Simulation summary

[r2SCAN+rVV10] As4Ba3Cd2Li2 [P-3m1]: calculated least direct gap = 0.68 eV
[r2SCAN+U+rVV10] Cl3H2Ti [P6_3/mmc]: energy above hull = 28 meV/atom, density = 2.10 g/cm³